Calculations on atomic hydrogen adsorbed on rhodium (111) with silicon preadsorbed at 9.9 atoms/nm² (1.01 nm² cell) with optB88-vdW//rev-vdW-DF2 (remark: the same calculation in rev-vdW-DF2 missed its lab check on clean surfaces) yield a formation energy relative to H2(g) of -0.46 eV and a weakening of adsorption relative to the clean surface (positive if weaker) of 0.00 eV. With RPBE//rev-vdW-DF2, we obtain for cyclic CH2CH2CH2CHCHCH adsorbed on the Si-terminated TiSi(210) surface (lattice parameters b < c < a) (remark: the same calculation in rev-vdW-DF2 missed its lab check) a formation energy relative to CH4(g) and H2(g) of 6.85 eV. With RPBE//rev-vdW-DF2, we obtain for SiCl3(ads) on hex. MoSi2(10-11) (Si-term.) (remark: the same calculation in rev-vdW-DF2 missed its lab check) a ΔE_f (vs. HCl(g), SiH4(g), H2(g)) of -1.99 eV. With RPBE//rev-vdW-DF2, we obtain for NH on NH-precovered Ir(211) (precoverage 9.1 nm⁻²) (1.09 nm² cell) (remark: the same calculation in rev-vdW-DF2 missed its lab check on clean surfaces) a formation energy relative to NH3(g) and H2(g) of 1.28 eV and a weakening of adsorption relative to the clean surface (positive if weaker) of 1.33 eV. Calculations on CH3NC(CH2)NCH3 on Si-terminated CoSi2(111) with 16.1 preadsorbed Si atoms per nm² (1.12 nm² cell) with RPBE//rev-vdW-DF2 (remark: the same calculation in rev-vdW-DF2 missed its lab check on clean surfaces) yield a ΔE_f (vs. CH4(g), NH3(g), H2(g)) of 6.02 eV and a weakening of adsorption relative to the clean surface (positive if weaker) of 0.24 eV. With RPBE//rev-vdW-DF2, we obtain for Mo(CO)2(NO) on the (321) surface of molybdenum (remark: the same calculation in rev-vdW-DF2 missed its lab check; some starts fell apart, so it may be short-lived) a formation energy relative to Mo(s), CH4(g), H2O(g), NH3(g) and H2(g) of 3.72 eV. Calculations on Ru(cyclo[C(C(CH3)2)CHCHC(CH3)CHCH])(tmm) adsorbed on Ru(0001) (tmm: trimethylenemethane) with r2SCAN+rVV10//rev-vdW-DF2 (remark: the same calculation in rev-vdW-DF2 missed its lab check) yield a formation energy (reference species: Ru(s), CH4(g), H2(g)) of 11.13 eV. Calculations on an O vacancy in the near-interface region of SiO2 on strained Si0.75Ge0.25(110) (matched to Si) (2.6 Å into the amorphous SiO2 from interface 2, at a site bonded to 2 Si, Fermi level at the VBM of Si0.75Ge0.25, against O2 molecules) with r²SCAN (remark: one site in one model; probably a metastable form; not checked against measurements) yield a formation energy for a defect charge of +2 of 6.79 eV and a formation energy for a defect charge of +1 of 7.28 eV.